Hf3N4 (10-11) surface (R-3m), 14.6 Å film by HSE06 → mean NN distance 2.059 Å, film thickness (nucleus to nucleus) 14.08 Å, min. internuclear distance 1.990 Å
Ga2BAs3 (100) surface (I-4m2), 9.4 Å film by r2SCAN → mean NN distance 2.260 Å, film thickness (nucleus to nucleus) 8.275 Å, min. internuclear distance 2.035 Å
AlCu6 (0001) surface (R-3m), 14.3 Å film by r2SCAN → mean NN distance 2.520 Å, film thickness (nucleus to nucleus) 12.28 Å, min. internuclear distance 2.501 Å
Rb2LiRhBr6 (P-3m1), (10-10) surface, 12.6 Å film by HSE06 → mean NN distance 2.707 Å, film thickness (nucleus to nucleus) 10.49 Å, min. internuclear distance 2.493 Å
CuHf4P (101) surface (P4/mcc), 4.0 Å film by r2SCAN → mean NN distance 2.634 Å, film thickness (nucleus to nucleus) 2.611 Å, min. internuclear distance 2.540 Å
WTaC2 (11-20) surface (P-6m2), 7.4 Å film by r2SCAN → mean NN distance 2.116 Å, film thickness (nucleus to nucleus) 5.848 Å, min. internuclear distance 2.008 Å
SnZn2Mg3 (110) surface (P4/mmm), 7.0 Å film by r2SCAN → mean NN distance 2.889 Å, film thickness (nucleus to nucleus) 5.017 Å, min. internuclear distance 2.758 Å
InBiSe3 (100) surface (Pnma), 9.8 Å film by HSE06 → mean NN distance 2.689 Å, film thickness (nucleus to nucleus) 13.05 Å, min. internuclear distance 2.569 Å
Mg2NiCu (Fm-3m), (110) surface, 4.3 Å film by r2SCAN → mean NN distance 2.534 Å, film thickness (nucleus to nucleus) 2.715 Å, min. internuclear distance 2.525 Å
Au6Pd2Hf (100) surface (C2/m), 11.7 Å film by r2SCAN → mean NN distance 2.799 Å, film thickness (nucleus to nucleus) 10.66 Å, min. internuclear distance 2.727 Å
bromargyrite (AgBr), (001)-oriented surface, 14.2 Å film by r2SCAN → mean NN distance 2.857 Å, film thickness (nucleus to nucleus) 11.76 Å, min. internuclear distance 2.806 Å
Fe2Pt3Ni (P4/mmm), (110) surface, 7.6 Å film by r2SCAN → mean NN distance 2.604 Å, film thickness (nucleus to nucleus) 5.749 Å, min. internuclear distance 2.562 Å
Zn2AuBaSi (100) surface (I4mm), 8.8 Å film by r2SCAN → mean NN distance 2.694 Å, film thickness (nucleus to nucleus) 6.950 Å, min. internuclear distance 2.419 Å
NiInGe (110) surface (F-43m), 4.2 Å film by r2SCAN → mean NN distance 2.446 Å, film thickness (nucleus to nucleus) 2.576 Å, min. internuclear distance 2.369 Å
rutile HfO2 (001) surface, 6.4 Å film by r2SCAN → mean NN distance 1.940 Å, film thickness (nucleus to nucleus) 4.934 Å, min. internuclear distance 1.917 Å
MgBa5 (110) surface (P4/mmm), 12.3 Å film by r2SCAN → mean NN distance 4.052 Å, film thickness (nucleus to nucleus) 9.620 Å, min. internuclear distance 3.619 Å
Au2Zr3Hf (110) surface (P4mm), 4.6 Å film by r2SCAN → mean NN distance 2.815 Å, film thickness (nucleus to nucleus) 2.732 Å, min. internuclear distance 2.768 Å
Sn4AgNi2 (0001) surface (R-3m), 8.8 Å film by r2SCAN → mean NN distance 2.628 Å, film thickness (nucleus to nucleus) 7.079 Å, min. internuclear distance 2.605 Å
TaB (Cmcm), (100) surface, 8.2 Å film by r2SCAN → mean NN distance 2.082 Å, film thickness (nucleus to nucleus) 6.402 Å, min. internuclear distance 1.796 Å
Ga2BN2P (Imm2), (100) surface, 6.4 Å film by HSE06 → mean NN distance 1.720 Å, film thickness (nucleus to nucleus) 5.756 Å, min. internuclear distance 1.437 Å
BiAgBa (100) surface (P4/nmm), 10.0 Å film by r2SCAN → mean NN distance 3.064 Å, film thickness (nucleus to nucleus) 7.602 Å, min. internuclear distance 2.871 Å
Na2TaVSe4 (P-6m2), (11-20) surface, 5.2 Å film by r2SCAN → mean NN distance 2.560 Å, film thickness (nucleus to nucleus) 4.045 Å, min. internuclear distance 2.334 Å
HgCd4S4Se (11-20) surface (R3m), 8.3 Å film by HSE06 → mean NN distance 2.497 Å, film thickness (nucleus to nucleus) 7.012 Å, min. internuclear distance 2.465 Å
WLa2O6 (100) surface (Pmn21), 11.0 Å film by HSE06 → mean NN distance 1.984 Å, film thickness (nucleus to nucleus) 10.63 Å, min. internuclear distance 1.772 Å
In5Sn6 (C2/m), (110) surface, 10.8 Å film by PBEsol → mean NN distance 3.010 Å, film thickness (nucleus to nucleus) 8.778 Å, min. internuclear distance 2.921 Å
Cu2Ba3O5 (010) surface (Immm), 6.1 Å film by r2SCAN → mean NN distance 2.134 Å, film thickness (nucleus to nucleus) 4.310 Å, min. internuclear distance 1.866 Å
BiPd3 (100) surface (Pmma), 16.4 Å film by r2SCAN → mean NN distance 2.827 Å, film thickness (nucleus to nucleus) 14.30 Å, min. internuclear distance 2.790 Å
Pt8Zr (100) surface (I4/mmm), 8.4 Å film by r2SCAN → mean NN distance 2.734 Å, film thickness (nucleus to nucleus) 7.021 Å, min. internuclear distance 2.722 Å
Ga7Al3 (C2/m), (110) surface, 3.8 Å film by r2SCAN → mean NN distance 2.631 Å, min. internuclear distance 2.566 Å
Fe2LaSi (11-20) surface (R-3m), 8.1 Å film by r2SCAN → mean NN distance 2.506 Å, film thickness (nucleus to nucleus) 6.262 Å, min. internuclear distance 2.364 Å
RhInO3 (001) surface (Pnma), 10.5 Å film by HSE06 → mean NN distance 2.023 Å, film thickness (nucleus to nucleus) 9.498 Å, min. internuclear distance 1.917 Å
monoclinic Y2O3 (C2/m), (001) surface, 5.6 Å film by HSE06 → mean NN distance 2.134 Å, film thickness (nucleus to nucleus) 4.117 Å, min. internuclear distance 2.009 Å